DFT results

| compound | theory | remark | result | lab value |
|---|---|---|---|---|
| Zn0.1875Cd0.8125Te/Cd0.125Mg0.875Te heterojunction on a (001) Zn0.125Cd0.875Te substrate | HSE06 with spin–orbit coupling | - | barrier height for electrons going from Zn0.1875Cd0.8125Te to Cd0.125Mg0.875Te 0.763 eV; barrier height for holes going from Zn0.1875Cd0.8125Te to Cd0.125Mg0.875Te 0.602 eV; computed Eg(Zn0.1875Cd0.8125Te) 1.33 eV; computed Eg(Cd0.125Mg0.875Te) 2.69 eV | - |
| Al0.1875Ga0.8125N/In0.125Ga0.875N heterojunction on a (0001) Al0.1875Ga0.8125N substrate | HSE06 with spin–orbit coupling | - | barrier height for electrons going from Al0.1875Ga0.8125N to In0.125Ga0.875N -0.576 eV; computed Eg(Al0.1875Ga0.8125N) 3.60 eV; computed Eg(In0.125Ga0.875N) 2.73 eV | - |
| In0.1875Ga0.8125As0.0625Sb0.9375/Al0.625Ga0.375As0.0625Sb0.9375 heterojunction on a (001) GaSb substrate | HSE06 with spin–orbit coupling | - | barrier height for electrons going from In0.1875Ga0.8125As0.0625Sb0.9375 to Al0.625Ga0.375As0.0625Sb0.9375 0.604 eV; barrier height for holes going from In0.1875Ga0.8125As0.0625Sb0.9375 to Al0.625Ga0.375As0.0625Sb0.9375 0.346 eV; computed Eg(In0.1875Ga0.8125As0.0625Sb0.9375) 0.380 eV; computed Eg(Al0.625Ga0.375As0.0625Sb0.9375) 1.33 eV | - |
| In0.4375Ga0.5625As/In0.1875Al0.8125As0.75Sb0.25 heterojunction on a (001) In0.82Al0.18As substrate | HSE06 with spin–orbit coupling | - | barrier height for electrons going from In0.4375Ga0.5625As to In0.1875Al0.8125As0.75Sb0.25 0.932 eV; barrier height for holes going from In0.4375Ga0.5625As to In0.1875Al0.8125As0.75Sb0.25 0.175 eV; computed Eg(In0.4375Ga0.5625As) 0.358 eV; computed Eg(In0.1875Al0.8125As0.75Sb0.25) 1.47 eV | - |
| In0.3125Ga0.6875N/Al0.875Ga0.125N heterojunction on a (0001) In0.0625Ga0.9375N substrate | HSE06 with spin–orbit coupling | - | barrier height for electrons going from In0.3125Ga0.6875N to Al0.875Ga0.125N 1.92 eV; computed Eg(In0.3125Ga0.6875N) 1.96 eV; computed Eg(Al0.875Ga0.125N) 4.66 eV | - |
| In0.1875Ga0.8125As/In0.0625Al0.9375P heterojunction on a (001) GaAs substrate | HSE06 with spin–orbit coupling | - | barrier height for electrons going from In0.1875Ga0.8125As to In0.0625Al0.9375P -0.0594 eV; barrier height for holes going from In0.1875Ga0.8125As to In0.0625Al0.9375P 0.944 eV; computed Eg(In0.1875Ga0.8125As) 1.03 eV; computed Eg(In0.0625Al0.9375P) 1.92 eV | - |
| KNbO3/CaSnO3 heterojunction on a (001) SrTiO3 substrate | a dielectric-dependent hybrid with spin–orbit coupling | this method failed a lab check: barrier for electrons | barrier height for electrons going from KNbO3 to CaSnO3 1.52 eV | - |
| Si0.625Ge0.375/Si0.34375Ge0.5625Sn0.09375 heterojunction on a (001) Si0.625Ge0.375 substrate | HSE06 with spin–orbit coupling | - | barrier height for electrons going from Si0.625Ge0.375 to Si0.34375Ge0.5625Sn0.09375 0.0905 eV; barrier height for holes going from Si0.625Ge0.375 to Si0.34375Ge0.5625Sn0.09375 -0.505 eV; computed Eg(Si0.625Ge0.375) 0.990 eV; computed Eg(Si0.34375Ge0.5625Sn0.09375) 0.576 eV | - |
| Zn0.375Cd0.625Se/Cd0.25Mg0.75Se on InP(001) | HSE06 with spin–orbit coupling | - | barrier height for electrons going from Zn0.375Cd0.625Se to Cd0.25Mg0.75Se 0.660 eV; barrier height for holes going from Zn0.375Cd0.625Se to Cd0.25Mg0.75Se 0.577 eV; computed Eg(Zn0.375Cd0.625Se) 1.62 eV; computed Eg(Cd0.25Mg0.75Se) 2.85 eV | - |
| In0.5Ga0.5As0.9375Sb0.0625/Al0.75Ga0.25As0.3125Sb0.6875 heterojunction on a (001) InP substrate | HSE06 with spin–orbit coupling | - | barrier height for electrons going from In0.5Ga0.5As0.9375Sb0.0625 to Al0.75Ga0.25As0.3125Sb0.6875 0.949 eV; barrier height for holes going from In0.5Ga0.5As0.9375Sb0.0625 to Al0.75Ga0.25As0.3125Sb0.6875 -0.219 eV; computed Eg(In0.5Ga0.5As0.9375Sb0.0625) 0.562 eV; computed Eg(Al0.75Ga0.25As0.3125Sb0.6875) 1.29 eV | - |
| AlAs/GaAs0.1875Sb0.8125 heterojunction on a (110) In0.375Al0.625As substrate | HSE06 with spin–orbit coupling | - | barrier height for electrons going from AlAs to GaAs0.1875Sb0.8125 -0.0633 eV; barrier height for holes going from AlAs to GaAs0.1875Sb0.8125 -1.29 eV; computed Eg(AlAs) 1.86 eV; computed Eg(GaAs0.1875Sb0.8125) 0.509 eV | - |
| Si0.0625Ge0.9375/Si0.78125Ge0.21875 heterojunction on a (001) Si substrate | HSE06 with spin–orbit coupling | - | barrier height for electrons going from Si0.0625Ge0.9375 to Si0.78125Ge0.21875 -0.297 eV; barrier height for holes going from Si0.0625Ge0.9375 to Si0.78125Ge0.21875 0.754 eV; computed Eg(Si0.0625Ge0.9375) 0.498 eV; computed Eg(Si0.78125Ge0.21875) 0.956 eV | - |
| PbTiO3/CaHf0.25Sn0.75O3 heterojunction on a (001) LSAT substrate | a dielectric-dependent hybrid with spin–orbit coupling | this method failed a lab check: barrier for electrons | barrier height for electrons going from PbTiO3 to CaHf0.25Sn0.75O3 1.76 eV | - |
| GaAs/Ge heterojunction on a (110) Ge substrate | HSE06 with spin–orbit coupling | this method failed a lab check: barrier for electrons | barrier height for electrons going from GaAs to Ge -0.00792 eV | the interface of GaAs with Ge: conduction band offset 0.15 eV (in size, 298 K, current-voltage) |
| β-Al0.25In0.5Ga1.25O3/β-Al0.75In0.25GaO3 on β-Al0.5In0.5GaO3(−201) | a dielectric-dependent hybrid with spin–orbit coupling | - | barrier height for electrons going from β-Al0.25In0.5Ga1.25O3 to β-Al0.75In0.25GaO3 0.391 eV; computed Eg(β-Al0.25In0.5Ga1.25O3) 4.60 eV; computed Eg(β-Al0.75In0.25GaO3) 5.23 eV | - |
| CdSe0.125Te0.875/Cd0.8125Mg0.1875Te on MgTe(110) | HSE06 with spin–orbit coupling | - | barrier height for electrons going from CdSe0.125Te0.875 to Cd0.8125Mg0.1875Te 0.342 eV; barrier height for holes going from CdSe0.125Te0.875 to Cd0.8125Mg0.1875Te 0.0512 eV; computed Eg(CdSe0.125Te0.875) 1.17 eV; computed Eg(Cd0.8125Mg0.1875Te) 1.56 eV | - |
| In0.3125Ga0.6875As0.125Sb0.875/In0.25Al0.75As0.1875Sb0.8125 heterojunction on a (001) AlSb substrate | HSE06 with spin–orbit coupling | - | barrier height for electrons going from In0.3125Ga0.6875As0.125Sb0.875 to In0.25Al0.75As0.1875Sb0.8125 0.749 eV; barrier height for holes going from In0.3125Ga0.6875As0.125Sb0.875 to In0.25Al0.75As0.1875Sb0.8125 0.363 eV; computed Eg(In0.3125Ga0.6875As0.125Sb0.875) 0.301 eV; computed Eg(In0.25Al0.75As0.1875Sb0.8125) 1.41 eV | - |
| MgS0.875Te0.125/ZnSe on Zn0.875Cd0.125Se(001) | HSE06 with spin–orbit coupling | - | barrier height for electrons going from MgS0.875Te0.125 to ZnSe -0.541 eV; barrier height for holes going from MgS0.875Te0.125 to ZnSe -0.633 eV; computed Eg(MgS0.875Te0.125) 3.43 eV; computed Eg(ZnSe) 2.25 eV | - |
| Al0.25Ga0.75As/In0.125Al0.375Ga0.5As on GaAs(001) | HSE06 with spin–orbit coupling | - | barrier height for electrons going from Al0.25Ga0.75As to In0.125Al0.375Ga0.5As 0.0623 eV; barrier height for holes going from Al0.25Ga0.75As to In0.125Al0.375Ga0.5As -0.00459 eV; computed Eg(Al0.25Ga0.75As) 1.62 eV; computed Eg(In0.125Al0.375Ga0.5As) 1.68 eV | - |
| In0.0625Ga0.9375As0.6875P0.3125/In0.125Al0.875P on GaAs(001) | HSE06 with spin–orbit coupling | - | barrier height for electrons going from In0.0625Ga0.9375As0.6875P0.3125 to In0.125Al0.875P -0.262 eV; barrier height for holes going from In0.0625Ga0.9375As0.6875P0.3125 to In0.125Al0.875P 0.737 eV; computed Eg(In0.0625Ga0.9375As0.6875P0.3125) 1.47 eV; computed Eg(In0.125Al0.875P) 1.95 eV | - |
| GaP0.375Sb0.625/AlP heterojunction on a (001) GaAs substrate | HSE06 with spin–orbit coupling | - | barrier height for electrons going from GaP0.375Sb0.625 to AlP -0.607 eV; computed Eg(AlP) 1.89 eV | - |
| Hg0.6875Zn0.3125Te/Cd0.75Mg0.25Te heterojunction on a (001) CdTe substrate | HSE06 with spin–orbit coupling | - | barrier height for electrons going from Hg0.6875Zn0.3125Te to Cd0.75Mg0.25Te 0.926 eV; barrier height for holes going from Hg0.6875Zn0.3125Te to Cd0.75Mg0.25Te 0.541 eV; computed Eg(Hg0.6875Zn0.3125Te) 0.176 eV; computed Eg(Cd0.75Mg0.25Te) 1.64 eV | - |
| In0.375Ga0.625As0.3125P0.6875/AlP on GaAs(001) | HSE06 with spin–orbit coupling | - | barrier height for electrons going from In0.375Ga0.625As0.3125P0.6875 to AlP -0.355 eV; barrier height for holes going from In0.375Ga0.625As0.3125P0.6875 to AlP 0.630 eV; computed Eg(In0.375Ga0.625As0.3125P0.6875) 1.61 eV; computed Eg(AlP) 1.89 eV | - |
| In0.8125Ga0.1875As/In0.25Al0.75As0.75Sb0.25 heterojunction on a (001) InP substrate | HSE06 with spin–orbit coupling | - | barrier height for electrons going from In0.8125Ga0.1875As to In0.25Al0.75As0.75Sb0.25 1.01 eV; barrier height for holes going from In0.8125Ga0.1875As to In0.25Al0.75As0.75Sb0.25 0.157 eV; computed Eg(In0.8125Ga0.1875As) 0.421 eV; computed Eg(In0.25Al0.75As0.75Sb0.25) 1.59 eV | - |
| In0.625Al0.25Ga0.125As/In0.0625Al0.9375As on InP(001) | HSE06 with spin–orbit coupling | - | barrier height for electrons going from In0.625Al0.25Ga0.125As to In0.0625Al0.9375As 0.474 eV; barrier height for holes going from In0.625Al0.25Ga0.125As to In0.0625Al0.9375As 0.262 eV; computed Eg(In0.625Al0.25Ga0.125As) 0.924 eV; computed Eg(In0.0625Al0.9375As) 1.66 eV | - |
| GaSb/Al0.0625Ga0.9375As0.3125Sb0.6875 heterojunction on a (001) GaSb substrate | HSE06 with spin–orbit coupling | - | barrier height for electrons going from GaSb to Al0.0625Ga0.9375As0.3125Sb0.6875 -0.244 eV; barrier height for holes going from GaSb to Al0.0625Ga0.9375As0.3125Sb0.6875 0.0598 eV; computed Eg(GaSb) 0.589 eV; computed Eg(Al0.0625Ga0.9375As0.3125Sb0.6875) 0.405 eV | - |
| InAs/In0.3125Al0.625Ga0.0625As0.375Sb0.625 heterojunction on a (001) InP substrate | HSE06 with spin–orbit coupling | - | barrier height for electrons going from InAs to In0.3125Al0.625Ga0.0625As0.375Sb0.625 1.20 eV; barrier height for holes going from InAs to In0.3125Al0.625Ga0.0625As0.375Sb0.625 -0.240 eV; computed Eg(InAs) 0.319 eV; computed Eg(In0.3125Al0.625Ga0.0625As0.375Sb0.625) 1.28 eV | - |
| In0.125Ga0.875N/Al0.125Ga0.875N heterojunction on a (10−10) GaN substrate | HSE06 with spin–orbit coupling | - | barrier height for electrons going from In0.125Ga0.875N to Al0.125Ga0.875N 0.421 eV; computed Eg(In0.125Ga0.875N) 2.77 eV; computed Eg(Al0.125Ga0.875N) 3.42 eV | - |
| Zn0.25Cd0.75Se/MgSe0.75Te0.25 on Zn0.125Cd0.875Se(001) | HSE06 with spin–orbit coupling | - | barrier height for electrons going from Zn0.25Cd0.75Se to MgSe0.75Te0.25 1.14 eV; barrier height for holes going from Zn0.25Cd0.75Se to MgSe0.75Te0.25 0.303 eV; computed Eg(Zn0.25Cd0.75Se) 1.49 eV; computed Eg(MgSe0.75Te0.25) 2.94 eV | - |
| In0.375Ga0.625As0.8125Sb0.1875/Al0.625Ga0.375As0.5Sb0.5 heterojunction on a (001) InP substrate | HSE06 with spin–orbit coupling | - | barrier height for electrons going from In0.375Ga0.625As0.8125Sb0.1875 to Al0.625Ga0.375As0.5Sb0.5 0.950 eV; barrier height for holes going from In0.375Ga0.625As0.8125Sb0.1875 to Al0.625Ga0.375As0.5Sb0.5 0.103 eV; computed Eg(In0.375Ga0.625As0.8125Sb0.1875) 0.505 eV; computed Eg(Al0.625Ga0.375As0.5Sb0.5) 1.56 eV | - |
| Ca0.5Pb0.5TiO3/NaTa0.25Sb0.75O3 heterojunction on a (001) LaAlO3 substrate | a dielectric-dependent hybrid with spin–orbit coupling | this method failed a lab check: barrier for electrons | barrier height for electrons going from Ca0.5Pb0.5TiO3 to NaTa0.25Sb0.75O3 0.378 eV | - |
| In0.6875Ga0.3125As/AlAs0.375Sb0.625 heterojunction on a (001) In0.75Al0.25As substrate | HSE06 with spin–orbit coupling | - | barrier height for electrons going from In0.6875Ga0.3125As to AlAs0.375Sb0.625 1.10 eV; barrier height for holes going from In0.6875Ga0.3125As to AlAs0.375Sb0.625 -0.0220 eV; computed Eg(In0.6875Ga0.3125As) 0.405 eV; computed Eg(AlAs0.375Sb0.625) 1.48 eV | - |